When the (100) face of Fe4Co4Ni5 (I4/m) (8.9 Å thin film) is calculated with r2SCAN, the density of states within about 0.2 eV of the Fermi energy is 0.569 states/eV per atom, the degree of spin polarisation around EF is -57.04 % and the largest on-site spin moment is 3.330 Bohr magnetons.

We ran HISS+SOC on the point defect Bi_Sb (site 2 of 3) in In2Al2PSb3 (P1) (substitution level 1/12) and found that its theoretical widest gap in the density of states around EF is 0.874 eV and its theoretical gap between the highest occupied and lowest unoccupied levels is 0.874 eV.

We ran r2SCAN on the (100) face of NbAs2 (C2/m) (4.1 Å thin film) and found that its surface energy γ is 1.08 J m-2.

When YRuSi (P4/nmm) is calculated with SCAN+rVV10, the density of states within about 0.4 eV of the Fermi energy is 0.581 states/eV per atom.

When TiSe5 (Cmcm) is calculated with PET-OMat-S+D3(BJ) (machine-learned potential), the ΔEf is -0.56 eV per atom.

We ran SevenNet-0 (machine-learned potential) on the point defect O_i^0 in Zn3S2Te (R3m) (24 atoms per supercell, pure elements as reference) and found that its formation energy E_f is -0.11 eV.

We ran r²SCAN+D3(BJ) on a neutral Sb vacancy (site 2 of 3) in InSb3S2Te4 (P1) (30-atom cell, from the pure elements) and found that its formation energy E_f is 1.53 eV.

When the point defect Pt_Co^0 (site 1 of 2) in Co4PtNi3 (Pmma) (calculated in a cell of 32 atoms) is calculated with PBEsol, the density of states within about 0.4 eV of the Fermi energy is 1.143 states/eV per atom, the degree of spin polarisation around EF is -65.66 %, the total spin moment per cell is 35.75 Bohr magnetons and the largest on-site spin moment is 1.765 Bohr magnetons.

When the (100) face of Ni7GaP2 (I4/mmm) (7.2 Å thin film) is calculated with r2SCAN, the density of states within about 0.2 eV of the Fermi energy is 0.606 states/eV per atom.

We ran SevenNet-0+D3(BJ) (machine-learned potential) on LiNbO3-type MgTiO3 and found that its ΔEf is -3.04 eV per atom. Experimentally, MgTiO3 (geikelite, R-3) has a formation enthalpy of -1572.8 kJ/mol (298.15 K).

When the point defect V_In^0 (site 2 of 2) in Sc3In2Al3N8 (P3m1) (calculated in a cell of 48 atoms) is calculated with PBEsol, the total spin moment per cell is 2.999 Bohr magnetons and the largest on-site spin moment is 0.665 Bohr magnetons.

When Sr4RhAg2 (C2/m) is calculated with PBEsol, the lowest ω_opt(Γ) (< 0 if imaginary) is 46.85 cm^-1.

We ran rVV10 on Sn2HfSiO6 (R3) (remark: without LO-TO splitting) and found that its maximum zone-center phonon frequency (no LO-TO splitting) is 670 cm^-1.

We ran PBEsol on the (010) face of MnRhP (Pnma) (5.4 Å thin film) and found that its surface energy γ is 2.03 J m-2.

We ran HSE06 on the (001) surface of BaHfS3 (Pnma) (10.4 Å film) (remark: doubtful: the cells may differ in a second way, such as a distortion that only some of them made, so their differences needn't come from the stated change) and found that its VBM depth below vacuum is 6.44 eV.

We ran PBEsol0 on the point defect Te_O in wurtzite ZnO (substitution level 1/24) and found that its theoretical widest gap in the density of states around EF is 2.388 eV and its theoretical gap between the highest occupied and lowest unoccupied levels is 2.388 eV. As measured, undoped ZnO (wurtzite, P63mc) has a band gap of 3.37 eV.

We ran HSEsol on the (010) surface of Pd5Au4Ag2 (P-1) (14.5 Å film) and found that its density of states within about 0.2 eV of the Fermi energy is 0.277 states/eV per atom.

When the (11-20) face of InGa3N2Sb2 (R3m) (5.7 Å thin film) is calculated with HSE06, the CBM depth below vacuum is 4.41 eV.

When the (100) face of Ag8Sn3 (C2/m) (13.6 Å thin film) is calculated with r²SCAN+SOC, the density of states within about 0.2 eV of the Fermi energy is 0.291 states/eV per atom.

When the point defect Zn_Ga in In2GaP3 (P21) (substitution level 1/4) is calculated with r2SCAN, the a is 4.028 Å, the lattice constant b is 6.692 Å, the c is 10.76 Å, the average distance from the impurity site to the 4 nearest atoms is 2.386 Å and the change in cell volume per atom is -0.315 %.

When the (110) face of GaAlGe (F-43m) (11.0 Å thin film) is calculated with MACE-MPA-0 (machine-learned potential), the surface energy γ is 0.50 J m-2.

When the (010) face of Sc4CN (C2/m) (9.7 Å thin film) is calculated with HSE06, the E_vac − EF is 3.14 eV.

We ran HISS on CaMnCl6 (C2) and found that its total magnetic moment per atom is 0.38 μB/atom.

We ran HISS on the (11-20) face of RbGaSbH (P3m1) (6.5 Å thin film) and found that its CBM depth below vacuum is 2.47 eV.